Computed values

r2SCAN meta-GGA run on Mg₁₂Sc₃Zr [P4/mmm] finished: interband imaginary permittivity ε″ at 3 eV = 12, interband imaginary permittivity ε″ at 5 eV = 5.0
r2SCAN meta-GGA run on B₄FeV [P6/mmm] finished: V_zz(B) = 0.67 ×10²¹ V/m², asymmetry parameter η of the B EFG tensor = 0.13, modulus of the boron nuclear quadrupole coupling e²Qq/h = 0.654 MHz, max. NQR freq. (B) = 0.328 MHz